First-principles data

formula  system  functional  remark  mean atoms-in-molecules (AIM) charge by Bader partitioning for added H with O coordination number 1 [e]  mean bonded H-O interatomic distance, added H attached to 1 O [Å]
initially bare a-InGaZnO4 with 12.0 HF adsorbed per nm²  cell area 1.16 nm²  r2SCAN+rVV10  a rebuilt layer, which a real surface needn't reach; one patch of a glass that a learned potential made  0.64  0.983